Calculated properties

Q: What does r²SCAN give for ordered GaAs0.75P0.25 (P-43m)?
A: The magnetic moment is 0.0 Bohr magnetons per atom.